{"compound": "amorphous InGaZnO4 quenched at 270 K/ps", "system": "Zn atom (with a share of the trapped electrons; neighbours O at 1.90, 1.97 and 2.48 Å; nearest metal Zn at 2.68 Å; 1.4 Å from the defect) at an O vacancy (charge 0; the missing O was bonded to 1 In and 2 Zn; nearest metals Zn at 1.4 Å, In at 1.7 Å, Zn at 1.8 Å, In at 3.2 Å and Zn at 3.5 Å)", "method": "HSE06 on r²SCAN geometries", "remark": "such values missed their lab check; a learned potential made the glass; the structure isn't a minimum in HSE06", "⁶⁷Zn quadrupolar coupling constant C_Q [MHz]": 42.4, "η_Q": 0.34}